crystal; symmetry; system; functional; remark; result
a rearranged form of amorphous SiO2 with free OH, after adsorbing 2.8 HF per nm²; -; 1.45 nm² cell; HSE06//r²SCAN+rVV10; "a rebuilt layer, which a real surface needn't reach; one patch of a glass that a learned potential made"; vacuum potential energy step change from the unmodified surface, relative to the deep-slab potential 0.39 eV
bare Ru(0001); -; band of the antisymmetric C-H stretch of CH3 bonded to two Ru (one mode per cell) at the reacting site after the step AlMe3 → AlMe2* + Me*, 1.0 nm² cell; rev-vdW-DF2; the product may have lower forms; average length of the stretching bonds 1.106 Å
HfZrO4; Pc; N on O's site, on the O site with 2 Hf + 1 Zr neighbours at a mean 2.11 Å, net spin 1 μB at charge 0 and 0 μB at charge -1, in a metastable form at charge -1; HISS; "one charge is never the lowest (negative U); such values missed their lab check"; "energy released on relaxing charge state 0 from the equilibrium geometry of charge state -1 to its own 1.35 eV; HR factor, q = 0, starting at the q = -1 geometry 36; effective mode energy in charge state 0, one-dimensional 0/-1 configuration coordinate 32 meV; energy released on relaxing charge state -1 from the equilibrium geometry of charge state 0 to its own 1.32 eV; HR factor, q = -1, starting at the q = 0 geometry 34; effective mode energy in charge state -1, one-dimensional 0/-1 configuration coordinate 34 meV"
InP; F-43m; PKA on the P sublattice, bonded to 4 In, 144-atom cell at 0 K, kicked along [0.75 0.4 1], 54° from pointing at a bonded neighbour, on a line that passes 1.4 Å from the P atom 3.9 Å ahead, one trajectory after a recoil of 10.9 eV; r²SCAN molecular dynamics; may be off, as a trajectory didn't conserve energy well; "PKA displacement magnitude Δr(t = 4.05 fs) 0.33 Å; PKA displacement magnitude Δr(t = 5.44 fs) 0.44 Å; PKA displacement magnitude Δr(t = 8.3 fs) 0.67 Å; PKA displacement magnitude Δr(t = 11.28 fs) 0.89 Å; PKA displacement magnitude Δr(t = 17.62 fs) 1.33 Å; PKA displacement magnitude Δr(t = 26.07 fs) 1.88 Å"
amorphous InZnO_x (In/Zn = 1/2); -; "O atom (bonded to 2 In and 2 Zn; 3.13 Å from the defect) at an O vacancy with one H 2.9 Å away (charge -1; as H on metal; the missing O was bonded to 4 Zn; the metals nearest to the vacant site are Zn at 1.5 Å, Zn at 1.6 Å, Zn at 1.8 Å, Zn at 2.3 Å and Zn at 3.2 Å)"; r2SCAN; "not checked against measurements; a learned potential made the glass; it may ionize in a larger cell; metals trap two of the electrons, and in HSE06 such forms are almost never as stable as charge +1; without the cell's charged background, about 0.2 eV higher per unit of positive charge; with the core hole its sign may differ"; "initial-state oxygen 1s core-electron binding energy minus its mean value in the film without defects 0.52 eV; initial-state O 1s core-level binding energy shift relative to the same atom in the defect-free structure -0.02 eV"
gas-phase dissociation WOCl4(py)⁺ → WCl4(py)⁺ + O; -; py: pyridine; ωB97M-V//ωB97X-D3(BJ); not checked against measurements; D(0 K) 3.57 eV
the aqueous cleavage of the Si-Si bond of SiF3-SiH(SiH3)2 (a cluster model of silicon) by HF; -; 3 further explicit waters, etchant at 1 mol/L, associative path; ωB97M-V/C-PCM//B3LYP-D4; this method missed its lab check; "ΔG of the reactant complex vs. separated reactants (25 °C) 29.8 kJ/mol; G(TS1) − G(separated reactants) for Si–F bond formation with H transfer at 25 °C 39.2 kJ/mol; Gibbs free energy of the first intermediate (adduct) relative to the separated reactants at 25 °C 18.7 kJ/mol; Gibbs energy change from the separated reactants to transition state 2 (Si–Si bond scission) at 25 °C 95.7 kJ/mol; free energy of intermediate 2, with the bond cleaved and a new group on the centre, relative to the isolated reactants at 25 °C 85.4 kJ/mol; relative Gibbs energy of the post-reaction complex (25 °C, separated reactants as zero) -71.1 kJ/mol"
3C-SiC; F-43m; H–vacancy complex (H_i–V_C), 3C polytype, charge +1, Cs but nearly C2v symmetry, local vibrational mode: the 2nd highest of 2, a bend or wag of H across its bonds to Si and Si; r2SCAN; may lie within the host's longitudinal optical band; "fraction of the mode's kinetic energy localized on the defect's H atom 0.74; tilt of the defect H atom's oscillation direction away from ⟨100⟩ 9 degrees"